Computed values

At the SevenNet-0 (machine-learned potential) level, the (110) surface plane of CoNiGeSi (space group Pmm2) (9.0 Å thick) shows a surface formation energy of 0.69 J m⁻².